Simulation summary

When an N vacancy close to the Si3N4/Al0.25Ga0.75N interface for the two polar orientations of Al0.25Ga0.75N (site in Al0.25Ga0.75N, distance to interface 1 = 3.9 Å, Al0.25Ga0.75N(0001) metal face next to Si3N4) is calculated with HSE06 hybrid DFT (remark: one site in one model; a metastable level; this method missed its lab check), the ε(+3/+2) − E_VBM, Al0.25Ga0.75N is 0.69 eV and the ε(+2/+1) − E_VBM, Al0.25Ga0.75N is 0.59 eV.

We ran r2SCAN meta-GGA on N replacing O near the interface between an Al2O3 overlayer and Al0.25Ga0.75N(0001) (2.9 Å from the N-face Al0.25Ga0.75N (000-1) interface (interface 2) into the amorphous Al2O3, bonded to 3 Al) (remark: one site in one model; one charge is only metastable; its depth differs with its charge; the same calculation in HSE06 missed its lab check) and found that its ε(+1/0) − E_VBM, Al0.25Ga0.75N is -0.41 eV.

When a V_O–2H complex near the interface of SiO2 on the polar Al0.25Ga0.75N faces (interface 1, a-SiO2 on the metal face of Al0.25Ga0.75N(0001), 1.0 Å into the SiO2) is calculated with HISS (remark: one site in one model; a metastable level in HSE06; the same calculation in HSE06 missed its lab check), the ε(+2/+1) − E_VBM, Al0.25Ga0.75N is 3.81 eV and the ε(+1/0) − E_VBM, Al0.25Ga0.75N is 1.20 eV.